Relaxed structures from a DFT study of interstitial Co in Al7BN8 (Cm)

They can include metastable forms and reference structures, such as a clean host or a free molecule. Learned potentials proposed many of the starting structures, and made any amorphous part.

A periodic cell (Al105B15CoN120, atomic moments summing to 1 μB), relaxed in r2SCAN:
241
Lattice="9.7746 -9.1373 5.2844 -9.7746 -9.1373 -5.2844 4.8652 -9.1373 -10.5552" pbc="T T T"
Al 0.048 -19.761 -13.125
N -1.867 -19.55 -13.059
N -1.859 -16.847 -13.079
Al 0.057 -16.752 -13.127
Al -4.838 -16.735 -13.14
Al 0.057 -13.706 -13.127
N 0.86 -21.267 -12.267
N 0.656 -18.257 -12.263
B -2.429 -18.245 -12.302
N -4.245 -15.229 -12.275
Al -2.403 -15.229 -12.254
N 0.824 -15.229 -12.284
N 2.977 -21.312 -10.66
N -1.907 -18.26 -10.667
N 2.988 -15.229 -10.666
N -1.907 -12.197 -10.667
N 3.081 -24.367 -10.554
Al -4.9 -15.228 -10.56
Al 0.108 -21.315 -10.533
Al 4.871 -21.316 -10.541
Al -0.01 -18.264 -10.548
N 3.128 -18.271 -10.523
N -1.75 -15.229 -10.532
Al 0.127 -15.229 -10.53
Al -0.01 -12.193 -10.548
N 3.128 -12.186 -10.523
Al 4.871 -9.142 -10.54
Al 2.464 -22.874 -9.651
N 5.474 -25.909 -9.633
N 5.474 -22.824 -9.633
N 0.601 -19.77 -9.631
Al 2.484 -19.76 -9.634
N 5.5 -19.817 -9.625
N 0.62 -16.772 -9.628
Al 2.498 -16.777 -9.634
N -4.272 -16.722 -9.646
Al -2.393 -16.716 -9.643
N 5.504 -16.728 -9.617
N -4.272 -13.735 -9.646
Al -2.393 -13.742 -9.643
N 0.62 -13.686 -9.628
Al 2.498 -13.68 -9.634
N 5.503 -13.73 -9.617
N 0.601 -10.688 -9.63
Al 2.483 -10.697 -9.634
N 5.5 -10.642 -9.625
N 8.125 -17.175 -8.119
N 8.125 -13.281 -8.12
Al 4.937 -22.861 -7.855
Al 0.068 -19.806 -7.852
Al 0.076 -16.739 -7.856
Co 8.019 -15.228 -7.931
Al -4.806 -13.695 -7.87
Al 0.076 -13.719 -7.856
Al -4.817 -10.667 -7.864
Al 0.067 -10.653 -7.852
N 3.016 -22.973 -7.809
N 7.915 -22.747 -7.795
N 7.907 -20.044 -7.775
Al 4.952 -19.794 -7.849
Al 9.823 -19.833 -7.84
N 3.035 -19.669 -7.792
N 3.053 -16.871 -7.788
Al 4.966 -16.781 -7.831
N -1.837 -16.628 -7.803
N -1.837 -13.829 -7.803
Al 4.965 -13.677 -7.83
N 3.052 -13.588 -7.788
N -6.735 -10.759 -7.834
N 3.035 -10.79 -7.792
Al 4.952 -10.664 -7.849
N -1.847 -10.534 -7.797
N 3.016 -7.486 -7.808
N 0.654 -21.318 -6.99
Al 2.495 -21.322 -6.983
N 5.691 -21.336 -7.014
B 7.345 -21.349 -7.017
N 10.43 -21.337 -6.978
Al 7.395 -18.397 -6.997
N 0.827 -18.271 -7.012
B 2.453 -18.272 -6.989
N 5.551 -18.285 -6.972
N 10.634 -18.327 -6.983
N -4.042 -15.228 -7.039
B -2.411 -15.228 -7.014
N 0.673 -15.229 -6.997
Al 2.507 -15.23 -6.968
N 10.293 -15.228 -7.046
N -4.219 -12.177 -7.016
Al -2.382 -12.181 -6.987
N 0.827 -12.187 -7.012
B 2.453 -12.186 -6.989
N 5.551 -12.173 -6.972
B -7.302 -12.145 -7.024
Al 7.395 -12.059 -6.998
N -4.071 -9.145 -6.994
B -2.433 -9.14 -6.964
N 0.654 -9.141 -6.99
Al 2.496 -9.137 -6.983
N 5.691 -9.122 -7.014
N 5.595 -15.229 -6.831
B 7.06 -15.229 -6.439
N -6.779 -12.127 -5.519
N 2.969 -18.27 -5.396
N 12.751 -18.283 -5.376
N -1.857 -15.228 -5.427
N 2.969 -12.187 -5.396
N -1.909 -9.144 -5.378
N 2.973 -6.091 -5.411
N 3.136 -21.321 -5.26
Al 5.015 -21.327 -5.258
Al 0.134 -18.287 -5.257
Al 4.866 -18.286 -5.264
Al 0.023 -15.229 -5.281
Al 9.697 -15.229 -5.276
Al -4.877 -12.183 -5.299
N -1.732 -12.163 -5.267
Al 0.134 -12.171 -5.257
Al 4.866 -12.171 -5.264
N -6.638 -9.126 -5.257
Al -0.008 -9.137 -5.271
N 3.136 -9.137 -5.26
Al 5.015 -9.129 -5.258
Al 0.126 -6.092 -5.25
N 7.999 -18.269 -5.247
Al 9.883 -18.28 -5.249
N 3.055 -15.229 -5.208
N 7.999 -12.188 -5.247
Al -4.762 -9.139 -5.242
N -1.752 -6.091 -5.238
Al 4.888 -15.229 -5.103
N 7.753 -15.229 -5.119
N 0.618 -19.828 -4.357
Al 2.493 -19.832 -4.376
N 5.5 -19.778 -4.356
Al 7.381 -19.785 -4.358
Al -2.328 -16.779 -4.403
N 10.348 -16.72 -4.362
Al 12.239 -16.721 -4.366
N -4.175 -13.673 -4.434
Al -2.328 -13.677 -4.403
N 10.348 -13.739 -4.362
Al -2.393 -10.698 -4.354
N 5.5 -10.679 -4.356
Al 7.381 -10.672 -4.358
Al -7.258 -10.624 -4.367
N 0.618 -10.63 -4.357
Al 2.493 -10.626 -4.376
Al -7.282 -7.638 -4.363
Al -2.387 -7.584 -4.351
N 0.616 -7.639 -4.357
Al 2.498 -7.644 -4.373
N 0.616 -4.544 -4.357
Al 2.498 -4.538 -4.373
N 5.445 -16.8 -4.301
N 0.588 -16.737 -4.344
Al 2.46 -16.737 -4.335
N 0.588 -13.721 -4.344
Al 2.46 -13.721 -4.335
N 5.445 -13.657 -4.301
N -4.282 -10.691 -4.348
N -4.268 -7.59 -4.349
Al 7.321 -16.859 -4.247
Al 7.321 -13.599 -4.247
Al -4.697 -13.58 -2.667
Al 0.051 -16.763 -2.562
Al 9.837 -16.768 -2.568
Al 0.052 -13.695 -2.562
Al 9.837 -13.691 -2.568
Al 0.079 -10.669 -2.58
Al 4.958 -10.652 -2.58
Al 0.091 -7.601 -2.575
Al 4.969 -7.624 -2.586
Al 0.09 -4.582 -2.575
N -1.867 -16.871 -2.524
N 7.916 -16.901 -2.457
Al 4.926 -16.752 -2.523
N 3.018 -16.624 -2.499
N 3.018 -13.834 -2.5
Al 4.925 -13.705 -2.523
N -1.866 -13.586 -2.524
N 7.916 -13.556 -2.457
N -1.831 -10.775 -2.514
N 7.928 -10.786 -2.512
N 3.04 -10.561 -2.55
N 3.053 -7.738 -2.54
N -1.827 -7.484 -2.513
N -1.827 -4.699 -2.513
N 3.053 -4.445 -2.54
N 0.651 -18.276 -1.708
Al 2.491 -18.275 -1.695
Al -2.441 -15.229 -1.722
N 0.809 -15.229 -1.729
B 2.439 -15.229 -1.7
N 5.535 -15.228 -1.694
Al 7.377 -15.229 -1.671
N 10.577 -15.23 -1.73
B 12.213 -15.229 -1.718
N 0.651 -12.182 -1.708
Al 2.491 -12.182 -1.695
N 5.704 -12.174 -1.71
B 7.342 -12.18 -1.679
B -2.417 -12.141 -1.696
B 2.473 -9.175 -1.739
Al -2.371 -9.127 -1.696
N 0.824 -9.141 -1.739
N 5.555 -9.142 -1.731
Al 7.392 -9.138 -1.702
B -2.411 -6.091 -1.714
N 0.685 -6.091 -1.704
Al 2.53 -6.091 -1.718
Al -2.371 -3.056 -1.697
N 0.824 -3.042 -1.739
N 2.996 -9.193 -0.234
N 2.98 -15.229 -0.114
N 7.866 -12.175 -0.094
Al 0.105 -15.229 0.021
Al 4.88 -15.229 0.026
N 3.136 -12.194 0.028
Al 5.012 -12.181 0.042
Al 9.767 -12.184 0.013
N 8.043 -9.156 0.017
Al 0.135 -9.142 0.025
Al 4.898 -9.137 -0.014
Al 0.021 -6.092 0.012
N 3.179 -6.091 0.028
Al 5.076 -6.091 0.009
Al 0.134 -3.042 0.025
Al 2.516 -7.691 0.789
Al 2.515 -4.492 0.789
Al 2.492 -13.683 0.921
N 5.506 -13.73 0.935
Al 7.387 -13.736 0.933
Al 2.516 -10.697 0.918
N 5.492 -10.629 0.936
Al 7.381 -10.622 0.93
N 5.599 -7.646 0.851
Al 5.077 -7.739 2.617
Al 9.853 -10.651 2.705
N 7.943 -10.545 2.77
B 7.357 -9.179 3.588

A periodic cell (Al105B15CoN120, charge +2, atomic moments summing to 1 μB), relaxed in r2SCAN:
241
Lattice="9.7746 -9.1373 5.2844 -9.7746 -9.1373 -5.2844 4.8652 -9.1373 -10.5552" pbc="T T T"
Al 0.044 -22.859 -13.137
Al 0.04 -19.79 -13.132
N -1.882 -19.678 -13.074
N -1.868 -16.883 -13.072
Al 0.05 -16.768 -13.136
Al -4.818 -16.726 -13.144
Al 0.065 -13.696 -13.136
N 0.805 -21.328 -12.298
B -2.447 -18.27 -12.272
N 0.636 -18.279 -12.272
N -4.231 -15.228 -12.269
Al -2.392 -15.23 -12.255
N 0.808 -15.235 -12.299
N 2.973 -21.335 -10.696
N -1.918 -18.269 -10.671
N 2.973 -15.269 -10.721
N -1.912 -12.183 -10.675
Al -0.016 -18.276 -10.555
N 3.132 -18.315 -10.564
Al -4.897 -15.222 -10.556
Al -0.017 -12.172 -10.566
Al 4.862 -9.135 -10.553
N 3.125 -24.361 -10.547
Al 0.105 -21.322 -10.541
N -1.749 -15.223 -10.526
Al 0.124 -15.229 -10.548
N 3.114 -12.202 -10.494
Al 2.479 -22.877 -9.65
Al 2.486 -19.793 -9.656
Al 2.505 -16.828 -9.695
Al 2.497 -13.751 -9.671
Al -2.408 -13.731 -9.656
Al 2.466 -10.685 -9.658
N 5.481 -25.913 -9.639
N 5.491 -22.822 -9.638
N 0.601 -19.775 -9.641
N 5.493 -19.834 -9.638
N 0.623 -16.771 -9.635
N -4.271 -16.716 -9.628
Al -2.391 -16.711 -9.641
N 5.499 -16.739 -9.649
N -4.278 -13.731 -9.629
N 0.615 -13.671 -9.642
N 5.492 -13.748 -9.648
N 0.594 -10.674 -9.632
N 5.459 -10.636 -9.622
Al 4.951 -22.861 -7.857
Al 0.064 -19.813 -7.863
Al 4.954 -19.82 -7.858
Al 9.844 -19.813 -7.853
N 3.09 -17.104 -7.858
Al 5.017 -16.831 -7.878
Al 0.088 -16.742 -7.87
Al 9.839 -16.742 -7.855
N 3.113 -14.012 -7.912
Al 4.977 -13.775 -7.874
Al -4.824 -13.691 -7.855
Al 0.02 -13.697 -7.922
Al -4.827 -10.673 -7.856
Al -0.004 -10.541 -7.894
N 3.031 -22.974 -7.804
N 7.923 -22.724 -7.789
N 7.928 -19.934 -7.791
N 3.031 -19.741 -7.805
N -1.814 -16.6 -7.785
N 7.922 -16.641 -7.795
N -1.841 -13.809 -7.794
N 7.902 -13.845 -7.795
N -6.74 -10.787 -7.798
N 3.005 -10.696 -7.763
Al 4.966 -10.662 -7.844
N -1.879 -10.519 -7.802
N 3.037 -7.449 -7.809
Al 2.62 -15.583 -7.057
Al 2.486 -21.352 -6.974
N 0.645 -21.318 -6.991
N 5.709 -21.338 -7.008
B 7.336 -21.33 -6.994
N 10.428 -21.322 -6.984
B 2.478 -18.372 -7.036
N 0.829 -18.274 -7.021
N 5.561 -18.322 -6.983
Al 7.398 -18.296 -6.972
N 10.587 -18.273 -7.011
N 5.722 -15.28 -7.012
B 7.341 -15.255 -6.993
N -4.047 -15.22 -7.011
B -2.429 -15.223 -6.991
N 0.746 -15.169 -6.985
N 10.419 -15.227 -6.99
B -7.327 -12.185 -6.996
N -4.237 -12.182 -6.988
Al -2.409 -12.163 -6.982
N 5.5 -12.217 -7.02
Al 7.36 -12.198 -6.989
N 0.8 -12.009 -6.973
N -4.079 -9.137 -7.01
B -2.458 -9.123 -6.993
N 0.641 -9.088 -6.987
N 5.691 -9.132 -7.004
Al 2.476 -9.008 -6.958
B 2.318 -11.633 -6.832
Co 1.921 -13.604 -6.343
N 2.984 -18.296 -5.402
N 12.737 -18.274 -5.387
N -1.888 -15.215 -5.396
N 7.846 -15.229 -5.388
N -6.804 -12.183 -5.398
N 2.956 -12.091 -5.448
N -1.921 -9.135 -5.402
N 2.979 -6.081 -5.398
N 3.132 -21.329 -5.253
Al 5.005 -21.328 -5.255
Al 0.136 -18.285 -5.258
Al 4.884 -18.298 -5.275
Al 9.892 -18.26 -5.261
N 3.133 -15.25 -5.276
Al -0.015 -15.248 -5.266
Al 5.045 -15.25 -5.263
Al 9.753 -15.222 -5.274
Al -4.91 -12.181 -5.277
Al 4.9 -12.162 -5.297
N 7.99 -12.184 -5.259
N -6.648 -9.141 -5.252
Al -4.774 -9.137 -5.253
Al -0.029 -9.096 -5.27
Al 0.126 -6.075 -5.253
N 8.018 -18.277 -5.243
N -1.778 -12.177 -5.249
Al 0.049 -12.095 -5.202
N 3.126 -9.112 -5.242
Al 5.011 -9.117 -5.246
N 0.616 -19.822 -4.353
Al 2.496 -19.846 -4.358
Al 7.36 -19.768 -4.371
Al -2.389 -16.788 -4.361
N 5.486 -16.79 -4.351
Al 7.374 -16.789 -4.357
N 0.625 -16.72 -4.362
N 10.376 -16.717 -4.353
Al 12.258 -16.706 -4.369
N -4.285 -13.68 -4.36
Al -2.421 -13.674 -4.366
N 0.711 -13.691 -4.446
N 5.438 -13.674 -4.357
Al 7.363 -13.671 -4.362
N 10.37 -13.727 -4.355
N -4.292 -10.686 -4.356
Al -2.423 -10.677 -4.36
N 5.483 -10.68 -4.361
Al 7.377 -10.687 -4.361
Al -7.289 -10.631 -4.367
Al -7.278 -7.653 -4.36
N -4.282 -7.592 -4.358
Al -2.403 -7.576 -4.37
N 0.616 -7.623 -4.354
N 0.611 -4.534 -4.353
Al 2.489 -4.533 -4.356
N 5.49 -19.785 -4.347
Al 2.503 -16.764 -4.345
N 0.603 -10.59 -4.333
Al 2.47 -10.547 -4.293
Al 2.493 -7.612 -4.346
Al 2.601 -13.808 -4.191
Al 0.073 -16.77 -2.576
Al 4.963 -16.743 -2.568
Al 9.826 -16.719 -2.579
Al 0.088 -13.687 -2.586
Al 9.828 -13.682 -2.577
N -1.82 -13.588 -2.553
Al 0.06 -10.652 -2.555
Al 4.976 -10.638 -2.569
Al 0.07 -7.6 -2.58
Al 4.963 -7.614 -2.568
Al 0.074 -4.581 -2.577
N -1.838 -16.878 -2.523
N 7.912 -16.871 -2.515
N 3.043 -16.623 -2.511
Al 5.002 -13.706 -2.539
N 7.904 -13.575 -2.522
N -1.847 -10.794 -2.532
N 7.922 -10.777 -2.519
N 3.057 -10.529 -2.501
N 3.049 -7.735 -2.51
N -1.847 -7.504 -2.538
N -1.842 -4.699 -2.519
N 3.038 -4.443 -2.513
N 3.081 -13.828 -2.438
N 0.836 -15.22 -1.756
N 0.662 -18.273 -1.712
Al 2.5 -18.283 -1.693
Al -2.379 -15.229 -1.713
B 2.465 -15.25 -1.675
N 5.549 -15.234 -1.705
Al 7.387 -15.225 -1.691
N 10.589 -15.207 -1.729
B 12.224 -15.2 -1.719
B -2.427 -12.179 -1.724
N 0.675 -12.179 -1.733
Al 2.515 -12.159 -1.665
N 5.715 -12.167 -1.724
B 7.343 -12.171 -1.706
Al -2.39 -9.148 -1.722
N 0.835 -9.131 -1.733
B 2.462 -9.121 -1.698
N 5.561 -9.123 -1.713
Al 7.4 -9.13 -1.692
B -2.423 -6.11 -1.737
N 0.664 -6.094 -1.722
Al 2.5 -6.088 -1.699
Al -2.372 -3.055 -1.691
N 0.818 -3.046 -1.729
N 2.981 -15.239 -0.108
N 7.869 -12.178 -0.115
N 2.996 -9.14 -0.116
Al 0.135 -15.225 0.017
Al 4.885 -15.23 0.013
N 8.025 -15.226 0.029
Al 0.007 -12.193 -0.003
N 3.151 -12.182 0.044
Al 5.029 -12.177 0.039
Al 9.767 -12.18 0.011
Al 0.142 -9.152 0.017
Al 4.897 -9.134 0.005
N 8.037 -9.131 0.032
Al 0.008 -6.106 -0.012
N 3.145 -6.096 0.022
Al 5.013 -6.092 0.025
Al 0.132 -3.056 0.03
Al 2.506 -13.675 0.927
N 5.505 -13.732 0.924
Al 7.386 -13.735 0.92
Al 2.511 -10.693 0.927
N 5.514 -10.627 0.927
Al 7.393 -10.626 0.923
Al 2.517 -7.587 0.909
N 5.512 -7.633 0.922
Al 2.503 -4.608 0.908
Al 9.851 -10.651 2.71
N 7.936 -10.539 2.774
B 7.348 -9.144 3.564

A periodic cell (Al42B6CoN48, charge +1, atomic moments summing to 1.9 μB), relaxed in r2SCAN with forces of up to 0.26 eV/Å left:
97
Lattice="9.7657 0 0.0055 4.8829 -9.1373 0.0027 -0.0177 0 -10.5579" pbc="T T T"
Al 4.869 -9.122 -10.54
N 8.006 -9.136 -10.513
Al 9.891 -9.121 -10.51
Al 5.046 -6.074 -10.521
Al 9.768 -6.081 -10.544
N 8.008 -3.032 -10.532
Al 9.886 -3.012 -10.501
Al 4.984 -3.011 -10.395
N 3.111 -3.045 -10.154
N 5.498 -7.63 -9.633
Al 7.382 -7.626 -9.621
N 10.397 -7.567 -9.632
Al 12.274 -7.581 -9.638
N 5.562 -4.563 -9.592
N 10.366 -4.576 -9.618
Al 7.423 -4.541 -9.619
N 5.553 -1.483 -9.585
Al 7.413 -1.525 -9.617
N 10.385 -1.475 -9.614
Al 2.502 -1.435 -9.513
Al 12.227 -4.641 -9.429
Al 4.965 -7.597 -7.855
N 7.936 -7.724 -7.793
Al 9.852 -7.611 -7.847
N 12.817 -7.497 -7.812
Al 4.986 -4.586 -7.825
Al 9.83 -4.547 -7.823
N 7.933 -4.43 -7.775
N 7.938 -1.646 -7.782
Al 4.971 -1.481 -7.821
Al 9.845 -1.52 -7.83
N 3.064 -4.74 -7.69
N 3.052 -1.342 -7.708
N 5.713 -9.119 -7.006
B 7.355 -9.115 -6.968
N 10.438 -9.111 -6.964
Al 12.274 -9.132 -6.979
N 5.566 -6.102 -6.984
Al 7.4 -6.088 -6.969
N 10.598 -6.083 -7.006
B 12.246 -6.114 -6.963
Al 2.522 -3.038 -6.958
N 5.708 -3.028 -7.006
B 7.351 -3.034 -6.99
N 10.449 -3.035 -6.984
N 7.862 -9.096 -5.384
N 12.755 -6.15 -5.435
N 7.881 -3.027 -5.405
Al 4.995 -9.108 -5.269
Al 9.76 -9.117 -5.26
Al 4.889 -6.092 -5.284
Al 9.909 -6.095 -5.252
Al 5.016 -3.042 -5.252
Al 9.772 -3.029 -5.274
N 8.011 -0.01 -5.253
N 8.045 -6.09 -5.248
N 3.133 -3.049 -5.214
Al 12.261 -7.666 -4.366
Al 7.373 -7.555 -4.351
Al 2.513 -4.621 -4.442
N 5.572 -4.587 -4.417
Al 7.428 -4.583 -4.398
N 10.399 -4.533 -4.351
Al 2.457 -1.507 -4.443
Al 7.345 -1.496 -4.384
N 10.354 -1.516 -4.363
N 5.489 -7.575 -4.34
N 10.386 -7.631 -4.332
N 5.463 -1.494 -4.337
N 3.237 -4.964 -2.785
Al 5.099 -4.669 -2.662
Al 4.942 -7.613 -2.573
Al 9.825 -7.6 -2.571
Al 9.828 -4.571 -2.593
N 2.958 -1.509 -2.58
Al 4.933 -1.532 -2.561
Al 9.717 -1.404 -2.626
N 12.792 -7.886 -2.514
N 7.929 -7.456 -2.504
N 7.916 -4.663 -2.522
N 7.841 -1.422 -2.52
B 2.174 -2.592 -1.96
Al 12.245 -6.304 -1.751
N 10.511 -2.911 -1.787
N 5.521 -9.116 -1.706
Al 7.35 -9.033 -1.664
N 5.773 -6.123 -1.711
B 7.365 -6.115 -1.69
N 10.43 -6.076 -1.713
N 5.44 -3.086 -1.681
Al 7.344 -3.056 -1.686
N 5.673 -0.005 -1.721
B 7.32 -0.041 -1.735
Co 3.171 -4.018 -1.183
N 12.761 -9.127 -0.115
N 7.903 -6.091 -0.109
N 12.909 -6.027 -0.002

A periodic cell (Al42B6CoN48, charge +2, atomic moments summing to 1 μB), relaxed in r2SCAN with forces of up to 0.35 eV/Å left:
97
Lattice="9.7657 0 0.0055 4.8829 -9.1373 0.0027 -0.0177 0 -10.5579" pbc="T T T"
Al 9.871 -3.027 -10.55
Al 4.987 -0.02 -10.553
N 12.883 -6.093 -10.439
Al 12.217 -7.723 -9.764
Al 2.452 -4.463 -9.77
N 5.55 -7.658 -9.723
Al 7.404 -7.636 -9.711
Al 7.405 -4.55 -9.711
N 5.551 -4.526 -9.723
Al 7.365 -1.592 -9.654
Al 2.483 -1.457 -9.657
N 10.359 -7.598 -9.621
N 10.36 -4.585 -9.621
N 5.483 -1.552 -9.634
N 10.367 -1.493 -9.632
N 3.236 -4.259 -8.055
N 12.999 -7.924 -8.048
Al 5.121 -7.8 -7.958
Al 5.123 -4.383 -7.957
Al 9.772 -7.651 -7.863
Co 3.344 -6.091 -7.948
Al 9.773 -4.532 -7.863
Al 9.825 -1.569 -7.861
Al 4.942 -1.476 -7.863
N 7.86 -7.702 -7.822
N 7.863 -4.487 -7.823
N 7.921 -1.73 -7.794
N 3.038 -1.318 -7.797
N 5.297 -6.092 -7.102
N 10.423 -9.107 -6.989
Al 7.293 -6.093 -7.023
N 10.423 -3.075 -6.989
N 5.738 -2.97 -6.987
B 7.335 -3.002 -6.975
Al 2.496 -2.935 -6.999
N 0.855 -0.073 -6.989
Al 7.379 -0.113 -6.996
B 2.452 -0.042 -6.979
N 10.485 -6.091 -6.893
B 11.841 -6.094 -6.438
N 7.848 -9.131 -5.407
N 7.848 -3.054 -5.408
N 12.86 -9.131 -5.259
Al 4.817 -6.091 -5.278
N 7.879 -6.093 -5.28
N 3.093 -3.053 -5.264
Al 4.971 -3.031 -5.262
Al 9.737 -3.045 -5.272
Al 0.089 -0.015 -5.265
Al 4.854 -0.001 -5.274
N 12.624 -6.093 -5.238
Al 9.716 -6.091 -5.126
N 5.431 -7.586 -4.391
Al 7.312 -7.6 -4.369
N 5.432 -4.596 -4.39
Al 7.312 -4.585 -4.37
N 10.36 -1.551 -4.369
Al 2.471 -1.538 -4.378
N 5.478 -1.494 -4.372
Al 7.355 -1.508 -4.374
Al 12.186 -7.725 -4.263
N 10.318 -7.639 -4.333
Al 2.422 -4.461 -4.269
N 10.32 -4.542 -4.332
Al 4.941 -7.631 -2.589
Al 4.942 -4.553 -2.588
N 3.023 -1.644 -2.555
Al 4.937 -1.529 -2.599
Al 9.821 -1.517 -2.596
N 7.906 -1.405 -2.552
N 12.792 -7.748 -2.479
Al 9.803 -7.612 -2.548
N 7.893 -7.482 -2.542
N 7.891 -4.704 -2.543
Al 9.802 -4.572 -2.548
N 3.028 -4.439 -2.485
N 5.684 -6.091 -1.764
B 7.328 -6.094 -1.752
N 5.537 -3.036 -1.751
N 0.654 -0.009 -1.753
N 10.421 -6.091 -1.705
Al 12.255 -6.093 -1.681
B 2.449 -3.001 -1.735
Al 7.372 -3.045 -1.729
N 10.577 -3.036 -1.74
Al 2.489 -0.004 -1.731
N 5.694 -0.009 -1.742
B 7.332 -0.047 -1.732
N 7.889 -6.093 -0.164
N 2.983 -2.978 -0.196
N 7.865 -0.071 -0.193
Al 5.06 -6.092 0.002
Al 9.773 -6.092 0.004
Al 4.89 -3.028 -0.042
N 8.034 -3.049 -0.01
N 3.15 0.001 -0.013
Al 9.772 -0.019 -0.038

A periodic cell (Al42B6CoN48, charge +3), relaxed in HSE06 with forces of up to 0.15 eV/Å left:
97
Lattice="9.7657 0 0.0055 4.8829 -9.1373 0.0027 -0.0177 0 -10.5579" pbc="T T T"
N 12.914 -6.088 -10.539
N 8.005 -3.057 -10.458
Al 9.884 -3.047 -10.509
Al 5.018 -0.005 -10.547
Al 7.383 -7.703 -9.7
Al 12.274 -7.572 -9.658
Al 2.474 -4.606 -9.682
Al 7.373 -4.606 -9.656
N 5.494 -4.541 -9.656
Al 2.478 -1.506 -9.664
N 5.506 -7.629 -9.632
N 10.395 -7.6 -9.64
N 10.368 -4.607 -9.64
N 5.483 -1.562 -9.627
Al 7.357 -1.542 -9.639
N 10.361 -1.491 -9.619
Al 4.889 -4.595 -7.951
N 7.974 -7.98 -7.862
Al 9.894 -7.669 -7.882
Al 4.976 -7.603 -7.872
N 7.957 -4.842 -7.863
Al 9.844 -4.624 -7.869
Al 4.9 -1.471 -7.891
N 12.841 -7.436 -7.78
N 3.03 -4.703 -7.805
N 3.013 -1.463 -7.789
Al 9.864 -1.524 -7.847
N 7.911 -1.564 -7.748
Al 7.484 -6.46 -7.107
N 5.713 -9.127 -7.006
N 10.617 -6.126 -7.016
B 12.231 -6.095 -6.995
N 5.636 -6.005 -6.962
Al 2.461 -3.084 -6.987
N 10.383 -3.077 -7.012
N 5.787 -3.01 -6.952
B 2.468 -0.087 -7.019
N 5.561 -0.027 -6.979
Al 12.273 -9.025 -6.94
B 7.255 -2.499 -6.826
Co 6.818 -4.534 -6.254
N 7.835 -2.996 -5.471
N 7.853 -9.132 -5.408
N 12.736 -6.077 -5.401
Al 9.748 -9.115 -5.268
Al 4.84 -6.11 -5.255
Al 9.914 -6.067 -5.283
N 7.947 -6.002 -5.332
N 3.097 -3.048 -5.254
Al 9.786 -3.025 -5.292
Al 5.005 -9.131 -5.248
N 12.888 -9.124 -5.222
Al 4.929 -2.97 -5.187
N 5.628 -4.556 -4.471
N 5.487 -7.574 -4.36
Al 7.355 -7.587 -4.358
N 10.344 -7.606 -4.365
Al 2.457 -4.539 -4.359
Al 2.472 -1.546 -4.353
N 10.355 -1.544 -4.353
Al 12.241 -7.627 -4.335
N 10.313 -4.526 -4.345
N 5.481 -1.464 -4.33
Al 7.346 -1.416 -4.269
Al 7.496 -4.641 -4.109
Al 4.953 -7.631 -2.57
Al 9.849 -7.594 -2.568
Al 4.97 -4.562 -2.584
N 3.077 -4.492 -2.578
Al 9.847 -1.506 -2.558
N 12.803 -7.768 -2.507
N 7.928 -7.467 -2.538
Al 9.906 -4.566 -2.518
N 3.031 -1.664 -2.518
Al 4.946 -1.522 -2.547
N 7.932 -1.403 -2.479
N 7.987 -4.688 -2.387
N 5.738 -6.085 -1.762
N 5.555 -9.129 -1.711
Al 7.39 -9.136 -1.717
N 10.606 -9.133 -1.734
B 12.228 -9.123 -1.7
B 7.36 -6.129 -1.678
N 10.461 -6.097 -1.708
Al 12.297 -6.106 -1.706
N 5.56 -3.051 -1.734
B 2.451 -2.972 -1.688
N 10.62 -3.024 -1.71
Al 7.397 -3.025 -1.628
N 7.874 -6.142 -0.142
N 2.986 -3.047 -0.146
N 7.871 -0.003 -0.11
Al 5.034 -6.095 -0.004
Al 9.781 -6.108 -0.003
Al 4.884 -3.048 -0.021
Al 0.004 0.001 0
N 3.161 -0.039 -0.01
